DFT results

GGA-PBEsol run on Zr2AuAg (P4/mmm), neutral C interstitial, 32-atom cell finished: D(E) averaged from about 0.4 eV below to about 0.4 eV above EF = 0.936 states/eV per atom
vdW-DF run on SnPtS3Te (P3m1), neutral Te vacancy, 24-atom cell (remark: doubtful: it relaxed to a cell whose proportions differ from the given one's by over 8%) finished: D(E) averaged from about 0.4 eV below to about 0.4 eV above EF = 0.353 states/eV per atom
HSE run on La₂RhSe (R3̄m, No. 166) finished: D(E) averaged from about 0.4 eV below to about 0.4 eV above EF = 0.471 states/eV per atom
GGA-PBEsol run on Ta7Nb (I4/mmm) finished: D(E) averaged from about 0.4 eV below to about 0.4 eV above EF = 1.331 states/eV per atom, VRH shear modulus G = 62.78 GPa, Young's modulus (Voigt–Reuss–Hill average) = 170.8 GPa, elastic stiffness constant C11 = 292.9 GPa, elastic stiffness constant C12 = 157.2 GPa, elastic stiffness constant C13 = 163.4 GPa
HSE run on Ti₃Se₄ (P6₃/m, No. 176), substitutional Ag impurity at the Ti site, 1-in-12 replacement (remark: doubtful: the average over energy may be far from the value at the Fermi level itself, and can even change the other way) finished: D(E) averaged from about 0.4 eV below to about 0.4 eV above EF = 0.383 states/eV per atom
r²SCAN run on Ba₉SrCa₂ (P4/mmm, No. 123) finished: D(E) averaged from about 0.4 eV below to about 0.4 eV above EF = 1.403 states/eV per atom
HSE run on TiPt₂Ga (Pmmn, No. 59), substitutional Ge impurity at the Ga site, 1-in-8 replacement finished: D(E) averaged from about 0.4 eV below to about 0.4 eV above EF = 0.397 states/eV per atom
rVV10 run on Ta₂Sn₃SSe₉ (P1, No. 1), neutral Se vacancy defect (site 9 of 9), 30-atom host supercell (remark: doubtful: the average over energy may be far from the value at the Fermi level itself, and can even change the other way) finished: D(E) averaged from about 0.4 eV below to about 0.4 eV above EF = 0.179 states/eV per atom
rVV10 run on Pt₅PdTe₁₂ (C2/m, No. 12), neutral Te vacancy defect (site 3 of 4), 36-atom host supercell finished: D(E) averaged from about 0.4 eV below to about 0.4 eV above EF = 0.434 states/eV per atom
SOGGA run on TiMoC₂ (R3m, No. 160), substitutional Si impurity at the C site (site 2 of 2), x_Si = 3.85% finished: D(E) averaged from about 0.4 eV below to about 0.4 eV above EF = 0.123 states/eV per atom
r²SCAN run on SrPd4Al8 (C2/m), neutral Pd-on-Al antisite (10-fold site), 26-atom cell finished: D(E) averaged from about 0.4 eV below to about 0.4 eV above EF = 0.329 states/eV per atom
LDA run on La₄GeP₂Se (P2/m, No. 10), neutral native La interstitial, 32-atom host supercell finished: D(E) averaged from about 0.4 eV below to about 0.4 eV above EF = 0.323 states/eV per atom
r²SCAN run on MgZrSb2 (P-3m1), Cu substituting for Mg, 1 in 9 finished: D(E) averaged from about 0.4 eV below to about 0.4 eV above EF = 0.300 states/eV per atom
GGA-PBEsol run on GeSiC (I4₁md, No. 109) finished: D(E) averaged from about 0.4 eV below to about 0.4 eV above EF = 0.235 states/eV per atom
r²SCAN run on TiAg₃Zn₁₂ (P4/mmm, No. 123), substitutional Cd impurity at the Ag site (site 1 of 2), 1-in-6 replacement finished: D(E) averaged from about 0.4 eV below to about 0.4 eV above EF = 0.296 states/eV per atom
r²SCAN run on NbRhCo2 (P4/mmm) finished: D(E) averaged from about 0.4 eV below to about 0.4 eV above EF = 0.779 states/eV per atom
r²SCAN run on Ba₃Pt₄Sn₄ (I4̄2m, No. 121) finished: D(E) averaged from about 0.4 eV below to about 0.4 eV above EF = 0.599 states/eV per atom
r2SCAN+SOC run on La₂CoCuC (P4/mmm, No. 123) finished: D(E) averaged from about 0.4 eV below to about 0.4 eV above EF = 0.554 states/eV per atom
mBEEF run on Ti₂Ir₂Co₂ZnIn (P4̄m2, No. 115) finished: D(E) averaged from about 0.4 eV below to about 0.4 eV above EF = 0.373 states/eV per atom, near-EF spin polarization = 35.68 %, maximum local spin moment = 1.244 μB
GGA-PBEsol run on LiRuO₃ (C2/m, No. 12), neutral O vacancy defect (site 2 of 2), 30-atom host supercell finished: D(E) averaged from about 0.4 eV below to about 0.4 eV above EF = 0.468 states/eV per atom
r2SCAN+SOC run on V₂Te₃, nanosheet finished: D(E) averaged from about 0.4 eV below to about 0.4 eV above EF = 0.552 states/eV per atom
optB88-vdW run on Fe5Co3Pt8 (Pm) finished: D(E) averaged from about 0.4 eV below to about 0.4 eV above EF = 0.888 states/eV per atom, near-EF spin polarization = -51.02 %, maximum local spin moment = 3.055 μB
GGA-PBEsol run on ordered Ba₀.₇₅Ca₀.₂₅ (C2/m, No. 12), substitutional Sr impurity at the Ca site, 1-in-8 replacement finished: D(E) averaged from about 0.4 eV below to about 0.4 eV above EF = 1.747 states/eV per atom
rMS-RPBEl run on ZrAg₅ (P4/mmm, No. 123), substitutional Cd impurity at the Ag site (site 3 of 3), 1-in-20 replacement finished: D(E) averaged from about 0.4 eV below to about 0.4 eV above EF = 0.496 states/eV per atom
HSE run on Pb2AsI (R3m), P substituting for As, 1 in 7 finished: D(E) averaged from about 0.4 eV below to about 0.4 eV above EF = 0.055 states/eV per atom
optB88-vdW run on YB₂C₂ (I4/mcm, No. 140), substitutional Ta impurity at the Y site, 1-in-8 replacement finished: D(E) averaged from about 0.4 eV below to about 0.4 eV above EF = 0.167 states/eV per atom
HSE run on Sc₂ZrTaNi₈Ga₄ (Imm2, No. 44) finished: D(E) averaged from about 0.4 eV below to about 0.4 eV above EF = 0.460 states/eV per atom, ScZrNi₄Ga₂–ScTaNi₄Ga₂ mixing energy (P6̄m2 endmembers as reference) = 1.084 meV per atom
PBEsol+SOC run on CeIrIn₅ (P4/mmm, No. 123) finished: D(E) averaged from about 0.4 eV below to about 0.4 eV above EF = 1.093 states/eV per atom, maximum local spin moment = 0.514 μB, largest magnitude of the atomic orbital moment μL = 0.367 μB
HSE run on Nb5Fe4Si4 (I4/m) finished: D(E) averaged from about 0.4 eV below to about 0.4 eV above EF = 0.426 states/eV per atom
r2SCAN+SOC run on Ga₂Al₂AsSb₃ (P3m1, No. 156) finished: D(E) averaged from about 0.4 eV below to about 0.4 eV above EF = 0.033 states/eV per atom
rVV10 run on Ta₄WTe₁₀ (Cm, No. 8), neutral Te vacancy defect (site 10 of 10), 45-atom host supercell finished: D(E) averaged from about 0.4 eV below to about 0.4 eV above EF = 0.742 states/eV per atom
optB88-vdW run on ordered RuGe₀.₅Sn₀.₅ (P4/mmm, No. 123), neutral Ru vacancy defect, 32-atom host supercell finished: D(E) averaged from about 0.4 eV below to about 0.4 eV above EF = 0.372 states/eV per atom